DFT results

| crystal | space group | case | functional | remark | result |
|---|---|---|---|---|---|
| Ni6PtFe | Pmm2, No. 25 | +2% (010) biaxial strain | DFT (PBEsol) | - | density of states within about 0.2 eV of the Fermi level 1.289 states/eV per atom; spin polarisation near the Fermi level -70.45 %; largest spin moment on one atom 2.903 μB; energy relative to the unstrained cell 9.986 meV/atom; mean in-plane stress, positive in tension 7.321 GPa |
| TaBiSe4 | - | isolated sheet, -1% in-plane uniaxial strain perpendicular to the shortest lattice vector | MS2 | - | work function 5.63 eV |
| Ge6SeTe5 | Cm | -1% biaxial strain in the (001) plane | PET-OMat-S (machine-learned potential) | - | volume 27.3 Å³ per atom |
| MoWS2Se2 | P-3m1, No. 164 | - | GFN1-xTB (tight binding) | doubtful: it relaxed to a cell whose proportions differ from the given one's by over 8% | volume 18.3 Å³ per atom |